Task: estimate the HSE06-D3(BJ)//r2SCAN+rVV10 result for the reaction O-SiH(NMe2)2* + H → O-Si(NMe2)2* + H2 (hydrogen abstraction by a radical; following O-H* + SiH(NMe2)3 → O-SiH(NMe2)2* + HNMe2; the grafted Si is bonded to one O of the surface) on α-cristobalite SiO2(101) with 4.9 single silanols per nm² (1.63 nm² cell) (remark: not checked against measurements).
Answer: E$_{a}$ from the adsorbed state 0.02 eV, E$_{TS}$ − E(separated reactants) 0.08 eV, reverse barrier from the adsorbed products 0.53 eV and overall energy barrier including desorption (largest rise from any state to a later one) 0.08 eV

Task: estimate the HSE06-D3(BJ)//r2SCAN+rVV10 result for the etch step H2O2(g) → H2O (near the surface, with no covalent bond to it) + O (on the site's own Si and its neighbour Si), with the surface's Si-Si (the named bond) parted (the first reaction of H2O2 near the Si-Si chain bond of (*Si)(*SiH)SiF2; once the site has reacted with 1 HF) on H-covered Si(110) with one adatom bound to each topmost Si (simulation box with 1.25 nm² in-plane area) (remark: r2SCAN+rVV10 missed its lab check on barriers; another bond may react more easily).
Answer: E$_{a}$ (from the adsorbed state) 0.63 eV, energy of the transition state with respect to the infinitely separated reactants 0.35 eV and reverse barrier 5.81 eV